Computed values

Ca2Sb [P4/nmm, tetragonal] by r2SCAN+rVV10 → spectral width of the indefinite-permittivity range 0.00 eV, mean imaginary dielectric constant ε₂ due to interband transitions at wavelengths of 800 to 2500 nm 3.5
ScCuAl2 [Cmcm, orthorhombic] by r²SCAN → spectral width of the indefinite-permittivity range 0.00 eV, mean imaginary dielectric constant ε₂ due to interband transitions at wavelengths of 800 to 2500 nm 35
LaNiZn4 [P-6m2, hexagonal] by r²SCAN → spectral width of the indefinite-permittivity range 0.00 eV, mean imaginary dielectric constant ε₂ due to interband transitions at wavelengths of 800 to 2500 nm 40
Y2Zn3Al [Cm, monoclinic] by r²SCAN → spectral width of the indefinite-permittivity range 0.00 eV, mean imaginary dielectric constant ε₂ due to interband transitions at wavelengths of 800 to 2500 nm 36
SrPt2CuAl [I-4m2] by r²SCAN → spectral width of the indefinite-permittivity range 0.00 eV, mean imaginary dielectric constant ε₂ due to interband transitions at wavelengths of 800 to 2500 nm 26
Ba3Ag2Sn9 [Immm, orthorhombic] by r²SCAN → spectral width of the indefinite-permittivity range 0.00 eV, mean imaginary dielectric constant ε₂ due to interband transitions at wavelengths of 800 to 2500 nm 33
SrAgAl [P2_1/c, monoclinic] by r²SCAN → spectral width of the indefinite-permittivity range 0.00 eV, mean imaginary dielectric constant ε₂ due to interband transitions at wavelengths of 800 to 2500 nm 41
MgPdAl [Pbcm, orthorhombic] by r²SCAN → spectral width of the indefinite-permittivity range 0.00 eV, mean imaginary dielectric constant ε₂ due to interband transitions at wavelengths of 800 to 2500 nm 45
Ca7Bi3N2 [Cmmm, orthorhombic] by r2SCAN+rVV10 → spectral width of the indefinite-permittivity range 0.19 eV, mean imaginary dielectric constant ε₂ due to interband transitions at wavelengths of 800 to 2500 nm 5.0
ZrNi4Ga2Al [R-3m, rhombohedral] by r²SCAN → spectral width of the indefinite-permittivity range 0.00 eV, mean imaginary dielectric constant ε₂ due to interband transitions at wavelengths of 800 to 2500 nm 35
Cu6AlSi [Pmm2, orthorhombic] by r²SCAN → spectral width of the indefinite-permittivity range 0.00 eV, mean imaginary dielectric constant ε₂ due to interband transitions at wavelengths of 800 to 2500 nm 32
Mg14ZnBi [P-6m2, hexagonal] by r²SCAN → spectral width of the indefinite-permittivity range 0.00 eV, mean imaginary dielectric constant ε₂ due to interband transitions at wavelengths of 800 to 2500 nm 81
YScPd14 [P4/mmm] by r²SCAN → spectral width of the indefinite-permittivity range 0.00 eV, mean imaginary dielectric constant ε₂ due to interband transitions at wavelengths of 800 to 2500 nm 45
Mg2PdGa [P21/m] by r²SCAN → spectral width of the indefinite-permittivity range 0.00 eV, mean imaginary dielectric constant ε₂ due to interband transitions at wavelengths of 800 to 2500 nm 51
Ca2Au3Al2 [Cmcm, orthorhombic] by r²SCAN → spectral width of the indefinite-permittivity range 0.00 eV, mean imaginary dielectric constant ε₂ due to interband transitions at wavelengths of 800 to 2500 nm 44
BaLa3Ru [Pmmm, orthorhombic] by r²SCAN → spectral width of the indefinite-permittivity range 0.00 eV, mean imaginary dielectric constant ε₂ due to interband transitions at wavelengths of 800 to 2500 nm 32
LaRu2Sb2 [P4/nmm] by r²SCAN → spectral width of the indefinite-permittivity range 0.00 eV, mean imaginary dielectric constant ε₂ due to interband transitions at wavelengths of 800 to 2500 nm 30
SrAgAuZn2 [Imm2, orthorhombic] by r²SCAN → spectral width of the indefinite-permittivity range 0.00 eV, mean imaginary dielectric constant ε₂ due to interband transitions at wavelengths of 800 to 2500 nm 42
Ni2InTe [Pbcm, orthorhombic] by r²SCAN → spectral width of the indefinite-permittivity range 0.00 eV, mean imaginary dielectric constant ε₂ due to interband transitions at wavelengths of 800 to 2500 nm 35
Sr2Ir4Sn3Bi [P-4m2, tetragonal] by r²SCAN → spectral width of the indefinite-permittivity range 0.00 eV, mean imaginary dielectric constant ε₂ due to interband transitions at wavelengths of 800 to 2500 nm 39
SrAuZn [C2/m, monoclinic] by r²SCAN → spectral width of the indefinite-permittivity range 0.00 eV, mean imaginary dielectric constant ε₂ due to interband transitions at wavelengths of 800 to 2500 nm 29
Ba2AgZn2 [C2/m, monoclinic] by r²SCAN → spectral width of the indefinite-permittivity range 0.00 eV, mean imaginary dielectric constant ε₂ due to interband transitions at wavelengths of 800 to 2500 nm 39
Rh2NiGe [Fmmm, orthorhombic] by r²SCAN → spectral width of the indefinite-permittivity range 0.00 eV, mean imaginary dielectric constant ε₂ due to interband transitions at wavelengths of 800 to 2500 nm 43
MgHfZr [I4mm, tetragonal] by r²SCAN → spectral width of the indefinite-permittivity range 0.00 eV, mean imaginary dielectric constant ε₂ due to interband transitions at wavelengths of 800 to 2500 nm 38
Sr2MgIrGa2 [Ibam] by r²SCAN → spectral width of the indefinite-permittivity range 0.00 eV, mean imaginary dielectric constant ε₂ due to interband transitions at wavelengths of 800 to 2500 nm 27
Sc2Mg [Cmcm] by r²SCAN → spectral width of the indefinite-permittivity range 0.00 eV, mean imaginary dielectric constant ε₂ due to interband transitions at wavelengths of 800 to 2500 nm 32
HfNbS4 [C2/m] by r2SCAN+rVV10 → spectral width of the indefinite-permittivity range 0.66 eV, mean imaginary dielectric constant ε₂ due to interband transitions at wavelengths of 800 to 2500 nm 2.1
LaMg5Ge2 [Immm] by r²SCAN → spectral width of the indefinite-permittivity range 0.00 eV, mean imaginary dielectric constant ε₂ due to interband transitions at wavelengths of 800 to 2500 nm 39
K3Pd2H4 [Cmcm] by r²SCAN → spectral width of the indefinite-permittivity range 1.02 eV, mean imaginary dielectric constant ε₂ due to interband transitions at wavelengths of 800 to 2500 nm 0.48
CuAgIn2 [Amm2, orthorhombic] by r²SCAN → spectral width of the indefinite-permittivity range 0.00 eV, mean imaginary dielectric constant ε₂ due to interband transitions at wavelengths of 800 to 2500 nm 50
ScZn11Ga [C2/m] by r²SCAN → spectral width of the indefinite-permittivity range 0.00 eV, mean imaginary dielectric constant ε₂ due to interband transitions at wavelengths of 800 to 2500 nm 43
YAg2Zn5 [Immm, orthorhombic] by r²SCAN → spectral width of the indefinite-permittivity range 0.00 eV, mean imaginary dielectric constant ε₂ due to interband transitions at wavelengths of 800 to 2500 nm 50